Calculated properties

An O atom (bonded to 2 In and 2 Ga; 3.51 Å from the defect) at interstitial H (charge +1; as a hydroxyl; nearest metals Ga at 2.5 Å, Ga at 2.6 Å, Ga at 2.6 Å, Zn at 2.7 Å and In at 2.8 Å) in amorphous In-Ga-Zn oxide (In:Ga:Zn = 2:3:1) was studied in r²SCAN (remark: such values missed their lab check; a learned potential made the glass), where its ¹⁷O C_Q equals -2.22 MHz and its asymmetry ηQ of the quadrupole coupling tensor equals 0.35. Within LAK on r²SCAN geometries, an O atom (bonded to 1 In and 2 Ga; 3.68 Å from the defect) at an O vacancy (charge 0; the missing O was bonded to 3 Ga; nearest metals Ga at 1.9 Å, Ga at 2.2 Å, Ga at 2.4 Å, Ga at 2.6 Å and Ga at 3.9 Å) in indium gallium oxide (amorphous, 1 In per 5 Ga) (remark: such values missed their lab check; a learned potential made the glass) is found to have a ¹⁷O C_Q of -3.74 MHz. Within HSE06 on r²SCAN geometries, an O atom (bonded to 3 Ga at 1.87 to 1.92 Å) in gallium zinc oxide (amorphous, 5 Ga per 1 Zn) (sample 8, generated by quenching, no defect introduced) (remark: such values missed their lab check; a learned potential made the glass) is found to have a ¹⁷O C_Q of 6.33 MHz. Within r²SCAN, an O atom (bonded to 2 In and 2 Ga at 1.83 to 2.33 Å) in indium gallium oxide (amorphous, 1 In per 2 Ga) (sample 3, generated by quenching, no defect introduced) (remark: such values missed their lab check; a learned potential made the glass) is found to have a ¹⁷O C_Q of -2.30 MHz and an asymmetry ηQ of the quadrupole coupling tensor of 0.88.